{"compound": "TaVO₅", "space_group": "P4/n, no. 85", "method": "DFT-r2SCAN", "average atomic basin volume of tantalum from Bader analysis [Å³]": 9.3, "average atomic basin volume of vanadium from Bader analysis [Å³]": 7.4, "average atomic basin volume of oxygen from Bader analysis [Å³]": 14.8}
{"compound": "Nd4Cu(TeO3)5Cl3", "space_group": "C2", "method": "DFT-r2SCAN", "average atomic basin volume of neodymium from Bader analysis [Å³]": 16.3, "average atomic basin volume of copper from Bader analysis [Å³]": 14.8, "average atomic basin volume of tellurium from Bader analysis [Å³]": 18.8, "average atomic basin volume of chlorine from Bader analysis [Å³]": 29.3, "average atomic basin volume of oxygen from Bader analysis [Å³]": 14.4}
{"compound": "Mg₃Rh₅B₂", "space_group": "P4/mbm, no. 127", "method": "DFT-r2SCAN", "average atomic basin volume of magnesium from Bader analysis [Å³]": 5.3, "average atomic basin volume of rhodium from Bader analysis [Å³]": 20.0, "average atomic basin volume of boron from Bader analysis [Å³]": 7.2}
{"compound": "lead cyanamide", "space_group": "Pnma, no. 62", "method": "r2SCAN+rVV10", "average atomic basin volume of lead from Bader analysis [Å³]": 22.9, "average atomic basin volume of carbon from Bader analysis [Å³]": 6.8, "average atomic basin volume of nitrogen from Bader analysis [Å³]": 16.2}
{"compound": "Y₆PdAg₅", "space_group": "Cmmm, no. 65", "method": "DFT-r2SCAN", "average atomic basin volume of yttrium from Bader analysis [Å³]": 16.9, "average atomic basin volume of palladium from Bader analysis [Å³]": 30.8, "average atomic basin volume of silver from Bader analysis [Å³]": 29.7}
{"compound": "RbBaCrS₄", "space_group": "P2₁/m, no. 11", "method": "r2SCAN+rVV10", "average atomic basin volume of rubidium from Bader analysis [Å³]": 27.7, "average atomic basin volume of barium from Bader analysis [Å³]": 25.9, "average atomic basin volume of chromium from Bader analysis [Å³]": 9.9, "average atomic basin volume of sulfur from Bader analysis [Å³]": 31.9}
{"compound": "BaNi₂Ga₉", "space_group": "P6/mmm, no. 191", "method": "DFT-r2SCAN", "average atomic basin volume of barium from Bader analysis [Å³]": 27.0, "average atomic basin volume of nickel from Bader analysis [Å³]": 13.7, "average atomic basin volume of gallium from Bader analysis [Å³]": 17.9}
{"compound": "Zr₆CoNi", "space_group": "I4/mmm, no. 139", "method": "DFT-r2SCAN", "average atomic basin volume of zirconium from Bader analysis [Å³]": 19.5, "average atomic basin volume of cobalt from Bader analysis [Å³]": 19.5, "average atomic basin volume of nickel from Bader analysis [Å³]": 19.5}